- trigonal Sn5SiGe6 (P31m), +3% shear, axes [1-100] and [11-20]: HSE06 (remark: doubtful: the step to a band edge, which was taken from another method's bands, may not hold here) computed band gap 0.0 eV
- rhombohedral PtRh5B6 (R32), (0001)-plane biaxial strain: -0.5%: PBE computed band gap 0.0 eV
- cubic CaLi2Si (Fm-3m): PBEsol computed band gap 0.0 eV
- cubic FeMnSr2O6 (Fm-3m), under an applied pressure of 2.5 GPa: PBEsol computed band gap 0.0 eV
- orthorhombic NiPd2Si6 (Immm): PBEsol computed band gap 0.0 eV
- ferroelectric NbLiO3: HSE06@PBE computed band gap 5.5 eV [experiment: band gap 4.0 eV (trigonal)]
- wurtzite MgTe, under an applied pressure of 3 GPa: GW (G₀W₀@LDA) computed band gap 3.8 eV [experiment: MgTe (β, wurtzite, P63mc) at ambient pressure: band gap 3.49 eV (direct)]
- cristobalite-like BPO4: r2SCAN computed band gap 8.3 eV
- CoNiGeSi (Pmn21), -2.25% uniaxial strain along [100], other dimensions held: PBE computed band gap 0.0 eV
- hexagonal Co2PBr (P-6m2): PBEsol computed band gap 0.0 eV
- HfTa2C3 (P-3m1), -1.2% biaxial strain in the (0001) plane: PBE computed band gap 0.0 eV
- rhombohedral Zr6CN3 (R3): r2SCAN computed band gap 0.0 eV